## rhombohedral perovskite lanthanum aluminum oxide, hydrogen interstitial adjacent to an oxygen monovacancy
HSE results
binding energy (positive if they attract) (v_O(+2) + H_i(+1) → v_O–H_i(+3)): -0.13 eV